Calculated properties

[HSE06 on r2SCAN geometries] a-InGaZnO4, Zn atom (neighbours O at 2.08, 2.13, 2.15 and 2.15 Å; H at 1.58 Å; nearest metal Zn at 2.73 Å; 1.58 Å from the defect) at an O vacancy holding one H (charge -1; as H on metal; the missing O was bonded to 1 In and 3 Zn; nearest metals In at 1.4 Å, Zn at 2.2 Å, Zn at 2.4 Å, Zn at 3.0 Å and In at 3.2 Å) (remark: such values missed their lab check; a learned potential made the glass; metals trap two of the electrons, and in HSE06 such forms are almost never as stable as charge +1; includes a lasting rearrangement of the glass): quadrupole coupling C_Q of ⁶⁷Zn = -24.6 MHz, field-gradient asymmetry η = 0.77